First-principles data

An H atom (neighbours In at 1.96 Å (which has 5 O), In at 2.01 Å (5 O); nearest O at 2.71 and 2.88 Å) at an O vacancy holding one H (charge +1; as H on metal; the missing O was bonded to 3 In; nearest metals In at 2.1 Å, In at 2.3 Å, In at 2.5 Å, Zn at 3.4 Å and In at 3.5 Å) in amorphous 5:1:6 indium-gallium-zinc oxide was studied in DFT-r2SCAN (remark: such values missed their lab check, which had only other elements; a learned potential made the glass), where its quadrupole coupling C_Q of ²H equals 0.044 MHz and its field-gradient asymmetry η equals 0.28.
An H atom (of a hydroxyl; nearest O at 0.974 and 1.82 Å; its O has Zn at 1.95 Å (which has 4 O), Zn at 2.02 Å (4 O), Zn at 2.30 Å (5 O)) at interstitial H (charge -1; as a hydroxyl; nearest metals Zn at 2.6 Å, Zn at 2.6 Å, Zn at 2.6 Å, Ga at 2.7 Å and Zn at 2.7 Å) in amorphous 1:3:6 indium-gallium-zinc oxide was studied in DFT-r2SCAN (remark: such values missed their lab check, which had only other elements; a learned potential made the glass; metals trap two of the electrons, and in HSE06 such forms are almost never as stable as charge +1; includes a lasting rearrangement of the glass), where its quadrupole coupling C_Q of ²H equals 0.259 MHz and its field-gradient asymmetry η equals 0.06.
Within DFT-r2SCAN, an H atom (neighbours Ga at 1.63 Å (which has 4 O), Ga at 1.78 Å (4 O); nearest O at 2.32 and 2.35 Å) at interstitial H (charge -1; as H on metal; nearest metals Ga at 1.6 Å, Ga at 1.8 Å, Ga at 2.9 Å, Ga at 3.1 Å and In at 3.2 Å) in a-InGaO (In:Ga = 1:2) (remark: such values missed their lab check, which had only other elements; a learned potential made the glass; usually not the lowest form at this charge; includes a lasting rearrangement of the glass) is found to have a quadrupole coupling C_Q of ²H of 0.091 MHz and a field-gradient asymmetry η of 0.08.